Compound; Symmetry; Case; Theory; Remark; Result
Ta substituting for Al at the Σ5 (310)[001] symmetric tilt grain boundary in L12 Al3Sc; -; 0.95 solute atoms per nm²; LAK + Landauer transport; "the same calculation in r2SCAN missed its lab check on pure metals' clean boundaries; may not be converged"; "solute contribution to the specific grain boundary resistance 0.12 fΩ m²; specific resistance (resistance × area) 1.93 fΩ m²; average probability of electron reflection 52.7 %; Landauer conductance divided by cross-sectional area 0.2733 ×10¹⁵ S/m²"
bare TiN(100); -; "Co atom (in C11H10Co2O5; bonded to 5 C and Co, and to Ti of the surface) of the adsorbed product of the step CCTBA → CO* + C11H10Co2O5* (CCTBA dissociates at its Co-C bond), coverage 0.86 per nm²"; r2SCAN ΔSCF on r2SCAN+rVV10 geometries; "not checked against measurements; the product may have lower forms; less sure for a transition metal in a compound"; "core-level Co 2p3/2 binding-energy shift (relative to Co bonded to 5 C and Co in gaseous CCTBA, after adding the adsorbate-free surface's work function) -4.06 eV; initial-state part of the Co 2p3/2 shift (relative to Co bonded to 5 C and Co in gaseous CCTBA, after adding the adsorbate-free surface's work function) -2.28 eV; final-state (screening) part of the Co 2p3/2 shift (relative to Co bonded to 5 C and Co in gaseous CCTBA, after adding the adsorbate-free surface's work function) -1.78 eV"
elementary step (CH3)3CNH2* ⟶ CH3C(CH2)(CH3)NH2* + H* on a Ru(0001) surface precovered with 2,4-dimethylpentadienyl (C7H11) at 1.3 nm⁻²; -; 1.59 nm² cell, dmpd: 2,4-dimethylpentadienyl; rev-vdW-DF2; this method missed its lab check on clean surfaces' barriers; activation energy (Ea) relative to the adsorbed reactant state 0.66 eV
interstitial Zr inside the layer in free-standing monolayer ZrNCl (β); -; -; r2SCAN+rVV10; "the same atoms are lower as another defect; not checked against measurements"; neutral defect formation energy (hcp zirconium reference) 3.75 eV
monoclinic zirconia; No. 14; Mg substitutional on Zr paired with a C substitutional on O (MgZr–CO), charge -2, at a 3-fold site of O, C1 symmetry, local vibrational mode: the only one; PBEsol at r2SCAN's lattice; "its lab check passed, but had no case like this; may lie within the host's longitudinal optical band"; harmonic wavenumber ν̃ 840 cm⁻¹
α-Al2O3; R-3c; Hg on Al's site, net spin 1 μB at charge 0 and 0 μB at charge -1; HSE06; -; "configuration-coordinate difference ΔQ between the q = 0 and q = -1 equilibrium geometries 4.07 amu^½ Å; largest atomic displacement between the 0 and -1 charge states 0.26 Å"
clean NiSi(010) (Pnma setting, b the shortest axis); -; "N atom (in C2H6N; bonded to 2 C, and to Si of the surface) of reacted Sn(NMe2)4 (split into C6H18N3Sn (on Ni and Si) and C2H6N (on Si)), coverage 0.44 per nm²"; PBEsol ΔSCF on r2SCAN+rVV10 geometries; "not checked against measurements; the thin slab distorts; the surface is metastable, as it has a lower form; other products may be lower"; work-function-corrected N 1s binding energy shift (adsorbate-free surface Φ added) from N bonded to 2 C and Sn in tetrakis(dimethylamido)tin(IV) vapour -0.41 eV
4H-silicon carbide; -; Al substitutional on C (AlC), on the quasi-cubic site of C, net spin 1 μB at charge +4 and 2 μB at charge +3; r2SCAN; "it has rearranged away from the named sites; the spin is unsure; a lower electronic state was found; one charge would lose its carrier to a band; from an extrapolated curve; such values missed their lab check"; lattice relaxation energy in charge state +4, starting from the relaxed structure of charge state +3 0.66 eV
Nb_4 cluster on the bare buckled-dimer Ge(100) surface in its p(2×2) cell; -; lowest form found, unreacted with the surface; PBEsol; "the same calculation in r2SCAN+rVV10 missed its lab check; an atom lies within the surface; the flat form isn't level"; formation energy per atom relative to the bulk metal 0.80 eV
elementary step AlH3I* → AlH2I* + H* on the Al/Cu-terminated η2-CuAl(001) surface, with cell axes ordered b < c < a; -; -; harmonic transition-state theory on rev-vdW-DF2; this method missed its lab check on barriers; "lg(k_fwd/s⁻¹) at 200 °C 7.0; lg(k_fwd/s⁻¹) at 300 °C 8.2; lg(k_fwd/s⁻¹) at 400 °C 8.9; log10(k_rev/s⁻¹) at 300 °C, per site at unit coverages 9.6"
amorphous mixed oxide of indium, gallium and zinc in the atomic proportions 5:1:6; -; "O atom (neighbours Zn at 1.94 Å (which has 3 O), Zn at 1.98 Å (4 O), Zn at 1.98 Å (4 O), In at 2.16 Å (5 O); 3.17 Å from the defect) at an O vacancy (charge +2; the missing O was bonded to 1 In and 2 Zn; nearest metals In at 2.2 Å, Zn at 2.7 Å, Zn at 2.8 Å, Zn at 2.8 Å and Zn at 3.0 Å), 1 eV broadening, energy scale calibrated to ZnO's measured peak"; LAK with a full core hole on r2SCAN geometries; "not checked against measurements; a learned potential made the glass; includes a lasting rearrangement of the glass"; "σ_peak (O K-edge absorption, 1st of 2 peaks) 0.94 Mb; oxygen K-edge photoabsorption cross section at peak 2 of 2 0.46 Mb"
Si DB with 3 O back-bonds near a nitrided SiO2/Si0.75Ge0.25(110) interface (Si0.75Ge0.25 strained to Si); -; 6.1 Å into the amorphous SiO2 from interface 1, total charge 0, reaction: Si• + H2O → Si-OH + H; HISS; "one path at one site in one model; the bonds that change differ from those named; only one step of a longer route, starting from an intermediate; the products have a lower arrangement; not checked against measurements"; ETS − EFS 1.09 eV
amorphous indium zinc oxide with an atomic In:Zn ratio of 1:3; -; "O atom (bonded to 4 Zn; 2.79 Å from the defect) at interstitial H (charge -1; as H on metal; nearest metals Zn at 1.6 Å, Zn at 1.7 Å, Zn at 2.0 Å, Zn at 2.6 Å and Zn at 3.4 Å)"; HSE06 on r2SCAN geometries; "such values missed their lab check; a learned potential made the glass; usually not the lowest form at this charge"; NQCC C_Q for ¹⁷O 2.62 MHz
amorphous indium zinc oxide with an atomic In:Zn ratio of 1:2; -; "metal with a share of the trapped electrons at an O vacancy holding one H (charge -1; with two electrons trapped on metals)"; HSE06 on r2SCAN geometries; "such values missed their lab check; a learned potential made the glass; most sites may ionize in a larger cell; some sites include a lasting rearrangement of the glass; most sites are probably less stable than at charge +1"; "site-averaged magnitude of the ⁶⁷Zn NMR quadrupolar coupling C_Q (19 such Zn sites) 22.7 MHz; lowest absolute value of C_Q(⁶⁷Zn) across 19 Zn-occupied sites 7.0 MHz; maximum magnitude of the ⁶⁷Zn quadrupolar coupling constant C_Q over 19 sites where that atom is Zn 47.4 MHz; 1σ variation over 19 Zn sites in the unsigned ⁶⁷Zn NMR quadrupolar coupling C_Q 12.6 MHz; average of abs(C_Q) for zinc-67 over the 4 sites where it is bound to 2 O 43.5 MHz; average of abs(C_Q) for zinc-67 over the 15 sites where it is bound to 3 O 17.1 MHz"
oxidative attack of ClO⁻ on the Si–Si bond of the Si(SiH3)(OH)2–SiH3 cluster model of Si in water; -; 3 further explicit waters, etchant at 1 mol/L, an alternative to the lowest path found, multistep oxidation; PBE0-D3(BJ)/SMD//B3LYP-D4; "this method missed its lab check; only the oxidant's O transfer was searched, and its Cl transfer may be much faster"; ΔG‡ at 25 °C (maximum rise in G from the reactants or any prior minimum) 39.6 kJ/mol
initially bare GaN(10-10), after adsorbing 2.0 Cl per nm²; -; reaction 1/2 Cl2(g) → Cl(surface), 0.99 nm² cell; RPBE//r2SCAN+rVV10; not checked against measurements; mean differential reaction energy over the range from zero to this coverage -1.16 eV
intermediate in the gas-phase exchange of ligands between MoH(O)2Br and AlH3 to give MoH2(O)2 and AlH2Br; -; singlet, whose only reacting bonds are the old Mo-Br and the new Mo-H; PW6B95-D3(BJ)//ωB97X-D3(BJ); not checked against measurements; enthalpy minus the summed enthalpies of the isolated reactants, all at 298 K -173.5 kJ/mol
β-ZrF4(100) decorated with a single ZrF4 unit; -; ligand transfer F* + AlCl(CH3)2 → Cl* + AlF(CH3)2, which hands Cl to the added Zr atom (originally bonded to 6 F), 1.54 nm² cell; RPBE//r2SCAN+rVV10; "r2SCAN+rVV10 missed its lab check on barriers; a higher saddle may lie on the way; a lower path may exist; the saddle may be that of another motion"; "Ea from the adsorbed state 0.32 eV; saddle-point energy relative to the separated reactants -0.15 eV; reverse reaction barrier with the products still adsorbed -0.07 eV; maximum energy climb along the path through desorption, from any state to a later one 0.72 eV"
bare (10-10) face of beta-Si3N4; -; reacted AlCl3 (split into AlCl (on N) and 2 × Cl (on Si)), coverage 0.76 per nm²; r2SCAN on r2SCAN+rVV10 geometries; other products may be lower; vacuum level (VL) shift due to the adsorbate, referenced to the adsorbate-free surface 0.21 eV
5-atom Nb cluster on CH3-terminated Si(111), with one CH3 per top-layer Si atom; -; lowest form found, unreacted with the surface; rev-vdW-DF2; "the same calculation in r2SCAN+rVV10 missed its lab check; may include a change of the surface itself; rests on an intact structure that is metastable against reacting with the surface; the program warned about an electronic state; a cluster changed between flat and heaped in this method; the flat form isn't level"; E_bind per atom, free-atom reference (positive = stable) 4.34 eV
gaseous Sb(SH)3; -; name: tris(sulfanyl)antimony; G0W0@ωB97X-D3(BJ)//ωB97X-D3(BJ); not checked against measurements; "ionization energy of occupied level 2, counted from the highest, degenerate levels grouped 9.5 eV; ionization energy of occupied level 3, counted from the highest, degenerate levels grouped 10.2 eV; ionization energy of occupied level 4, counted from the highest, degenerate levels grouped 10.5 eV; ionization energy of occupied level 5, counted from the highest, degenerate levels grouped 11.9 eV; ionization energy of occupied level 6, counted from the highest, degenerate levels grouped 13.7 eV; ionization energy of occupied level 7, counted from the highest, degenerate levels grouped 14.8 eV"
single In atom on unsupported pristine single-layer graphene at 2% equibiaxial tensile strain; -; at the transition state for passing through; r2SCAN+rVV10; -; "absolute out-of-plane displacement from the sheet mid-plane 1.36 Å; net atomic charge of In from Bader analysis 1.16 e; Hirshfeld atomic spin moment, In 0.28 Bohr magnetons; total spin moment M_tot 1 Bohr magnetons; nearest-neighbour In–C distance 2.13 Å; deformation energy, E_def, of the 2D sheet 13.51 eV"
ZrSSe (S-Zr-Se from the top) on ZrS2 halfway between AbC AcB and AbC BaC stacking; -; sites lettered from the bottom, anions in capitals, strained to a common lattice; HSE06-D3(BJ) on r2SCAN+rVV10 geometries; not checked against measurements; electrostatic potential jump from the vacuum below to the vacuum above 39.3 mV
a shorted capacitor of polar (Pca21) Hf0.5Zr0.5O2 (111) between Ir(111) electrodes; -; 6 cation planes thick, ordered alloy, fcc Ir strained to fit the film, abrupt single-domain model, polarization counted from cubic fluorite, with 1 O removed for each outermost cation at its top interface, polarized away from the top interface, at the interface that the polarization points away from; r2SCAN+rVV10; not checked against measurements; "areal density of contacts between oxygen in the film and iridium in the electrode 2.2 per nm²; minimum d(O–Ir) across the interface (film O, electrode Ir) 2.33 Å; average O(film)–Ir(electrode) contact distance 2.33 Å; areal density of contacts between hafnium in the film and iridium in the electrode 17.7 per nm²; minimum d(Hf–Ir) across the interface (film Hf, electrode Ir) 2.55 Å; average Hf(film)–Ir(electrode) contact distance 3.02 Å"